* MgPtSn [F-43m]: DFT-PBEsol DOS within ~0.2 eV of EF 0.427 states/eV per atom, Fermi-surface average of vF 9.627 10⁵ m/s, modulus of rigidity (Hill average) 34.39 GPa, VRH Young's modulus 92.67 GPa, elastic constant C11 144.8 GPa, elastic constant C12 79.25 GPa
* Y3SbSe2 [Immm]: DFT-HSE06 DOS within ~0.2 eV of EF 0.374 states/eV per atom
* AuIr3Sr2 [R-3m, no. 166]: DFT-r2SCAN DOS within ~0.2 eV of EF 0.892 states/eV per atom, direction-averaged Drude plasma frequency 3.421 eV, ħω_p,ab 3.744 eV, free-carrier plasma energy in the c direction 2.659 eV, direction-averaged ρλ 14.54 10⁻¹⁶ Ω m², ρ0λ within the basal plane 12.74 10⁻¹⁶ Ω m²
* LiNi2P2 [I4/mmm], +3% biaxial strain in the (001) plane: DFT-PBEsol DOS within ~0.2 eV of EF 0.493 states/eV per atom, elastic strain energy 13.49 meV atom⁻¹, mean in-plane stress (negative in compression) 5.543 GPa